Q: What does r²SCAN give for the nickel gold silicide Ni2AuSi in P4/mmm?
A: The energy of formation is -0.1 eV/atom.

Task: estimate the PBEsol+D3(BJ) result for CsRb3Cl8 in Cm (remark: doubtful: it includes the strain energy of another functional's geometry).
Answer: energy of formation -1.5 eV/atom

Task: estimate the PBEsol+D3(BJ) result for ordered InAs0.75Sb0.25 in P3m1.
Answer: energy of formation -0.1 eV/atom

Task: estimate the PET-OMat-S (machine-learned potential) result for HfMo5 in P4/mmm.
Answer: energy of formation -0.1 eV/atom

Q: What does TPSS give for Ir4As4TeSe3 in R3 (remark: doubtful: it includes the strain energy of another functional's geometry)?
A: The energy of formation is -0.4 eV/atom.

Q: What does PBEsol give for ordered Ga0.6Al0.4Bi in C2?
A: The energy of formation is 0.1 eV/atom.

Task: estimate the PET-OMAD-S (machine-learned potential) result for AgBC4P4 in P-43m.
Answer: energy of formation 1.1 eV/atom

Q: What does HSE06 give for ZrSnSeTe3 in P3m1 (remark: doubtful: it includes the strain energy of another functional's geometry)?
A: The energy of formation is -0.5 eV/atom.